Co5 F5 Na1 O3 (Cm, No. 8); SevenNet-0 (machine-learned potential) (remark: not the ground state); VRH shear modulus G: 20.90 GPa; Young's modulus (Voigt–Reuss–Hill average): 57.52 GPa
Nb1 Ru2 Ta1 (P4/mmm, No. 123); PET-OMat-S (machine-learned potential); VRH shear modulus G: 74.95 GPa; Young's modulus (Voigt–Reuss–Hill average): 202.4 GPa; second-order elastic constant C11: 355.4 GPa; second-order elastic constant C12: 148.8 GPa; second-order elastic constant C13: 177.4 GPa; second-order elastic constant C33: 310.8 GPa
Mo3 S8 W1 (P-6m2, No. 187); PET-OMAD-S+D3(BJ) (machine-learned potential); VRH shear modulus G: 51.94 GPa; Young's modulus (Voigt–Reuss–Hill average): 128.5 GPa; second-order elastic constant C11: 247.2 GPa; second-order elastic constant C12: 68.05 GPa; second-order elastic constant C13: 21.60 GPa; second-order elastic constant C33: 101.8 GPa
Cd1 Co3 O4 (Pm, No. 6); MACE-MPA-0 (machine-learned potential) (remark: not the ground state); VRH shear modulus G: 34.40 GPa; Young's modulus (Voigt–Reuss–Hill average): 95.10 GPa
Cd1 S2 Zn1 (P-4m2, No. 115); GGA-PBEsol; VRH shear modulus G: 24.43 GPa; Young's modulus (Voigt–Reuss–Hill average): 65.66 GPa; second-order elastic constant C11: 109.1 GPa; second-order elastic constant C12: 38.33 GPa; second-order elastic constant C13: 60.95 GPa
Al6 Cu5 Ir1 (Pmmm, No. 47); MACE-MPA-0 (machine-learned potential); VRH shear modulus G: 35.12 GPa; Young's modulus (Voigt–Reuss–Hill average): 97.08 GPa; Poisson's ratio (Voigt–Reuss–Hill average): 0.382; isotropic aggregate V_P: 5.128 km/s; S-wave velocity of the polycrystalline material: 2.238 km/s; Debye temperature from elastic constants: 317.9 K
Hg3 Sb1 (Pmm2, No. 25), at the lattice parameters of Ag3Sb; PET-OMat-S (machine-learned potential); VRH shear modulus G: 13.64 GPa; Young's modulus (Voigt–Reuss–Hill average): 39.74 GPa; Poisson's ratio (Voigt–Reuss–Hill average): 0.457; isotropic aggregate V_P: 3.390 km/s; S-wave velocity of the polycrystalline material: 0.958 km/s; Debye temperature from elastic constants: 119.4 K
B1 N4 Sc1 Y2 (I4/mmm, No. 139); SevenNet-l3i5 (machine-learned potential); VRH shear modulus G: 76.89 GPa; Young's modulus (Voigt–Reuss–Hill average): 195.2 GPa; second-order elastic constant C11: 204.2 GPa; second-order elastic constant C12: 71.00 GPa; second-order elastic constant C13: 112.1 GPa; second-order elastic constant C33: 329.9 GPa
γ-CuBr (F-43m); PBEsol+D3(BJ) (remark: doubtful); VRH shear modulus G: 10.68 GPa; Young's modulus (Voigt–Reuss–Hill average): 30.42 GPa; second-order elastic constant C11: 74.44 GPa; second-order elastic constant C12: 63.03 GPa; second-order elastic constant C44: 16.23 GPa; Poisson's ratio (Voigt–Reuss–Hill average): 0.424; vs measured: C11 43.5 GPa, C12 34.9 GPa, C44 14.7 GPa
Au1 Co3 La2 Si4 (P-4m2, No. 115); SevenNet-0 (machine-learned potential); VRH shear modulus G: 38.51 GPa; Young's modulus (Voigt–Reuss–Hill average): 104.3 GPa; second-order elastic constant C11: 175.7 GPa; second-order elastic constant C12: 83.81 GPa; second-order elastic constant C13: 101.6 GPa; second-order elastic constant C33: 149.3 GPa
3R-MoSSe (R3m); PBE+D3(BJ); VRH shear modulus G: 44.87 GPa; Young's modulus (Voigt–Reuss–Hill average): 107.9 GPa; second-order elastic constant C11: 210.4 GPa; second-order elastic constant C12: 49.27 GPa; second-order elastic constant C13: 17.23 GPa
MgCdS2 (R3m); GGA-PBE; VRH shear modulus G: 18.41 GPa; Young's modulus (Voigt–Reuss–Hill average): 49.65 GPa; second-order elastic constant C11: 85.30 GPa; second-order elastic constant C12: 42.33 GPa; second-order elastic constant C13: 36.25 GPa
Al2 C1 Co6 (P4/mmm, No. 123); MACE-MPA-0 (machine-learned potential); VRH shear modulus G: 87.94 GPa; Young's modulus (Voigt–Reuss–Hill average): 230.3 GPa; second-order elastic constant C11: 343.0 GPa; second-order elastic constant C12: 102.8 GPa; second-order elastic constant C13: 167.3 GPa; second-order elastic constant C33: 254.0 GPa
Ga1 N6 Sc2 Y3 (Cm, No. 8); PET-MAD-S 1.6+D3(BJ) (machine-learned potential); VRH shear modulus G: 109.9 GPa; Young's modulus (Voigt–Reuss–Hill average): 265.5 GPa
Al1 N2 Y1 (R-3m, No. 166); PET-OMAD-S (machine-learned potential); VRH shear modulus G: 94.22 GPa; Young's modulus (Voigt–Reuss–Hill average): 244.3 GPa; second-order elastic constant C11: 346.4 GPa; second-order elastic constant C12: 152.6 GPa; second-order elastic constant C13: 94.97 GPa; second-order elastic constant C33: 422.7 GPa
Ag6 Bi1 In1 (Pmm2, No. 25); PET-MAD-S 1.6 (machine-learned potential); VRH shear modulus G: 18.30 GPa; Young's modulus (Voigt–Reuss–Hill average): 50.72 GPa; Poisson's ratio (Voigt–Reuss–Hill average): 0.386; isotropic aggregate V_P: 3.090 km/s; S-wave velocity of the polycrystalline material: 1.332 km/s; Debye temperature from elastic constants: 166.3 K
Al2AsSb (P3m1); PET-OMat-S (machine-learned potential); VRH shear modulus G: 31.91 GPa; Young's modulus (Voigt–Reuss–Hill average): 80.62 GPa; second-order elastic constant C11: 102.1 GPa; second-order elastic constant C12: 38.03 GPa; second-order elastic constant C13: 28.51 GPa; second-order elastic constant C33: 116.8 GPa
YScB4N6 (Cm); PET-OMAD-S (machine-learned potential); VRH shear modulus G: 103.6 GPa; Young's modulus (Voigt–Reuss–Hill average): 266.4 GPa; Poisson's ratio (Voigt–Reuss–Hill average): 0.286; isotropic aggregate V_P: 8.794 km/s; S-wave velocity of the polycrystalline material: 4.816 km/s; Debye temperature from elastic constants: 796.4 K
MoAs (I41md), on the lattice of NbAs; MACE-MPA-0 (machine-learned potential); VRH shear modulus G: 58.37 GPa; Young's modulus (Voigt–Reuss–Hill average): 141.0 GPa; second-order elastic constant C11: 161.1 GPa; second-order elastic constant C12: 68.41 GPa; second-order elastic constant C13: 34.52 GPa; second-order elastic constant C33: 135.4 GPa
Ag1 Pb1 (Pm-3m, No. 221); PET-OMat-S (machine-learned potential); VRH shear modulus G: 5.78 GPa; Young's modulus (Voigt–Reuss–Hill average): 16.65 GPa; second-order elastic constant C11: 48.65 GPa; second-order elastic constant C12: 45.64 GPa; second-order elastic constant C44: 12.94 GPa; Poisson's ratio (Voigt–Reuss–Hill average): 0.441
Ta (Im-3m); MACE-MPA-0 (machine-learned potential); VRH shear modulus G: 34.27 GPa; Young's modulus (Voigt–Reuss–Hill average): 97.33 GPa; second-order elastic constant C11: 240.6 GPa; second-order elastic constant C12: 183.9 GPa; second-order elastic constant C44: 38.95 GPa; Poisson's ratio (Voigt–Reuss–Hill average): 0.420; vs measured: shear modulus 68.9 GPa, Young's modulus 186 GPa (wire), C11 260.2 GPa (bcc, 298 K), C12 156 GPa (single crystal, 298 K), C44 82.47 GPa (bcc, single crystal, 298 K, adiabatic), Poisson's ratio 0.35 (annealed)
InBSH4 (F-43m); PET-MAD-S 1.6 (machine-learned potential); VRH shear modulus G: 1.88 GPa; Young's modulus (Voigt–Reuss–Hill average): 5.58 GPa; second-order elastic constant C11: 60.27 GPa; second-order elastic constant C12: 55.43 GPa; second-order elastic constant C44: 1.59 GPa; Poisson's ratio (Voigt–Reuss–Hill average): 0.484
Al1 As1 P1 Tl1 (P3m1, No. 156); PET-OMAD-S (machine-learned potential); VRH shear modulus G: 28.37 GPa; Young's modulus (Voigt–Reuss–Hill average): 73.51 GPa; second-order elastic constant C11: 99.95 GPa; second-order elastic constant C12: 45.71 GPa; second-order elastic constant C13: 31.09 GPa; second-order elastic constant C33: 124.2 GPa
Au2 Hg1 Si1 Te4 (I-42m, No. 121); GGA-PBEsol; VRH shear modulus G: 15.69 GPa; Young's modulus (Voigt–Reuss–Hill average): 42.98 GPa; second-order elastic constant C11: 68.97 GPa; second-order elastic constant C12: 47.41 GPa; second-order elastic constant C13: 49.62 GPa; second-order elastic constant C33: 62.34 GPa